Computed values

## thortveitite-type calcium pyroarsenate, (110) slab, film thickness 11.1 Å
DFT-HSE06 results
remark: doubtful: the cells may differ in a second way, such as a distortion that only some of them made, so their differences needn't come from the stated change
γ_surf: 0.5 J m-2

## CoOsF6 (space group R-3), (11-20) surface, 7.8 Å film
r2SCAN+rVV10 results
remark: doubtful: the reference from which the result counts may be unsound
γ_surf: 1.0 J m-2

## ordered InP0.25As0.75 (space group Pmn2_1, #31), (100) slab, film thickness 8.5 Å
DFT-PBEsol results
γ_surf: 0.6 J m-2

## USiS (space group P4/nmm, #129), (100) slab, film thickness 9.3 Å
DFT-PBEsol results
γ_surf: 1.7 J m-2

## CaMg5La2 (space group I4/mmm, #139), (100) slab, film thickness 9.9 Å
DFT-HSE06 results
remark: doubtful: it includes the strain energy of another functional's geometry
γ_surf: 0.7 J m-2

## MgTi (space group P4/nmm, #129), (101) slab, film thickness 8.2 Å
DFT-PBEsol results
γ_surf: 1.4 J m-2

## Ni2Cu (space group I4_1/amd, #141), (101) slab, film thickness 10.3 Å
MACE-MPA-0 (machine-learned potential) results
γ_surf: 2.4 J m-2

## CdHg4Te5 (space group Imm2), (100) surface, 9.2 Å film
DFT-PBEsol results
remark: doubtful: the cells may differ in a second way, such as a distortion that only some of them made, so their differences needn't come from the stated change
γ_surf: 0.2 J m-2

## ScNi2Cu4 (space group I4/mmm), (101) surface, 7.4 Å film
DFT (LDA) results
remark: doubtful: it includes the strain energy of another functional's geometry
γ_surf: 2.2 J m-2

## Nb2IrCo3 (space group P6_3/mmc, #194), (10-10) slab, film thickness 12.3 Å
HSE12s results
remark: doubtful: it includes the strain energy of another functional's geometry
γ_surf: 2.8 J m-2

## AmP (space group Fm-3m), (001) surface, 11.2 Å film
DFT-r2SCAN results
γ_surf: 0.8 J m-2

## BaYZn2Ge2 (space group P-3m1, #164), (11-20) slab, film thickness 6.4 Å
DFT-PBEsol results
γ_surf: 1.0 J m-2

## LiCrSe2 (space group R-3m, #166), (11-20) slab, film thickness 3.7 Å
DFT-r2SCAN results
γ_surf: 0.6 J m-2

## Ir2RhCo3 (space group P3m1), (11-20) surface, 3.9 Å film
MACE-MPA-0 (machine-learned potential) results
γ_surf: 2.5 J m-2

## Fr2TlRhF6 (space group Fm-3m, #225), (110) slab, film thickness 13.1 Å
DFT-HSE06 results
γ_surf: 0.2 J m-2

## Li2Ba2ZrS5 (space group C2/m), (010) surface, 6.0 Å film
HISS+SOC results
remark: doubtful: it includes the strain energy of another functional's geometry
γ_surf: 0.8 J m-2